At the PET-MAD-S 1.6 (machine-learned potential) level, a cadmium atom occupying a tin lattice site in Zr5Sn3 (P6_3/mcm) (1 in 12) shows a substitution energy of 1.8 eV.

According to r²SCAN+rVV10, Al substituting for Ir in Ca4IrO6 (R-3c) (1 in 4) has a substitution energy of -5.7 eV.

According to r²SCAN+D3(BJ), I substituting for Te in tetradymite-type Bi2Te2Se (R-3m) (1 in 14) has a substitution energy of 0.1 eV.

According to r2SCAN, a cadmium atom occupying a gallium lattice site in GaAl5Sb6 (R3) (1 in 4) (remark: doubtful) has a substitution energy of 0.7 eV.

According to PET-OMAD-S (machine-learned potential), Sn substituting for Si (site 2 of 3) in Ge2Si3 (I-4m2) (1 in 18) has a substitution energy of 0.4 eV.

At the HSE06 level, Sb substituting for Ni in V3Ni (Pm-3n) (1 in 8) shows a substitution energy of 0.0 eV.

According to PBEsol, a zinc atom occupying a germanium lattice site in CoNi5Ge2 (Pbam) (1 in 8) has a substitution energy of 0.9 eV.

At the r2SCAN level, a molybdenum atom occupying a vanadium lattice site (site 1 of 4) in V2O3F3 (P1) (1 in 12) (remark: doubtful: two programs disagree under PBEsol) shows a substitution energy of 1.5 eV.

At the MACE-MPA-0 (machine-learned potential) level, As substituting for Se in MgAl2Se4 (P-42m) (1 in 16) shows a substitution energy of 1.9 eV.

At the LDA level, an antimony atom occupying a palladium lattice site (site 2 of 2) in D024 TiPd3 (1 in 36) (remark: doubtful: it includes the strain energy of another functional's geometry) shows a substitution energy of 1.6 eV.

According to r2SCAN, an antimony atom occupying a germanium lattice site (site 1 of 2) in Y8Ge5Te (I-4) (1 in 10) has a substitution energy of -0.3 eV.

According to HSE06, a germanium atom occupying a carbon lattice site (next to 4 Si) in Ta2TiSi2C5 (P3m1) (1 in 15) has a substitution energy of 1.3 eV.

At the SOGGA level, a nickel atom occupying a zirconium lattice site in monoclinic zirconium dioxide (1 in 8) shows a substitution energy of 10.1 eV.

According to r2SCAN, a niobium atom occupying a tin lattice site in lanthanum stannate pyrochlore (1 in 8) has a substitution energy of -2.5 eV.

According to r²SCAN+rVV10+SOC, a platinum atom occupying a magnesium lattice site in magnesium germanium arsenide (I-42d) (1 in 8) (remark: doubtful: it includes the strain energy of another functional's geometry) has a substitution energy of 1.7 eV.

According to PBEsol, a calcium atom occupying a niobium lattice site in cubic triniobium tin (1 in 24) has a substitution energy of 1.5 eV.

According to r2SCAN, Cu substituting for Co in Co2HfSi2 (I4/mmm) (1 in 10) has a substitution energy of 1.1 eV.

At the LDA level, an indium atom occupying a germanium lattice site (site 1 of 2) in germanium disulfide (Fdd2) (1 in 12) (remark: doubtful: it includes the strain energy of another functional's geometry) shows a substitution energy of 0.5 eV.

At the SOGGA level, a magnesium atom occupying a silver lattice site in Au6AgSn5 (Pm) (1 in 4) (remark: doubtful: it includes the strain energy of another functional's geometry) shows a substitution energy of -1.3 eV.

At the r²SCAN+rVV10 level, a chlorine atom occupying a tellurium lattice site in ordered WSe1.5Te0.5 (Pmm2) (1 in 4) shows a substitution energy of 0.0 eV.

At the r²SCAN+SOC level, a tin atom occupying an arsenic lattice site (site 1 of 4) in Hf3Ni4As4 (P1) (1 in 12) (remark: doubtful: it includes the strain energy of another functional's geometry) shows a substitution energy of 1.3 eV.

According to PET-OMat-S (machine-learned potential), a cadmium atom occupying a zinc lattice site in ZnSb2 (P4_32_12) (1 in 8) has a substitution energy of 0.1 eV.

At the SCAN level, a phosphorus atom occupying a carbon lattice site (site 2 of 4) in SnSi5C6 (R3) (1 in 24) (remark: doubtful: it includes the strain energy of another functional's geometry) shows a substitution energy of 2.5 eV.

According to r²SCAN+D3(BJ), a chlorine atom occupying an iodine lattice site in ZrIBr2 (Amm2) (1 in 8) has a substitution energy of -0.9 eV.

At the r2SCAN level, a chlorine atom occupying a tellurium lattice site (site 6 of 7) in ScGeSb3Te7 (P3m1) (1 in 28) (remark: doubtful: it includes the strain energy of another functional's geometry) shows a substitution energy of -0.3 eV.

According to r2SCAN, a silicon atom occupying a rhodium lattice site in B2 RhIn (1 in 16) has a substitution energy of 2.9 eV.

According to PBEsol, a cadmium atom occupying a titanium lattice site in tetragonal STO (I4/mcm) (1 in 8) (remark: doubtful: the cell isn't fully relaxed) has a substitution energy of 10.2 eV.

According to r2SCAN, Li substituting for Ga in Ba3Ga2Al3 (P63/mmc) (1 in 8) has a substitution energy of 1.4 eV.

According to PET-OMat-S (machine-learned potential), a zinc atom occupying an indium lattice site (site 2 of 3) in In3Al2N3P2 (Cm) (1 in 9) has a substitution energy of 0.1 eV.

At the vdW-DF-C09 level, Sn substituting for Bi (12-fold site) in Ba5Bi2O2 (P4/mmm) (1 in 8) (remark: doubtful: it includes the strain energy of another functional's geometry) shows a substitution energy of 1.2 eV.

At the PBEsol level, an arsenic atom occupying a tellurium lattice site (site 1 of 2) in ordered PbS0.4Te0.6 (C2/m) (1 in 9) shows a substitution energy of 1.3 eV.

According to BEEF-vdW, a cadmium atom occupying a copper lattice site in Li5CuO4 (C2/m) (1 in 7) (remark: doubtful: it includes the strain energy of another functional's geometry) has a substitution energy of 0.6 eV.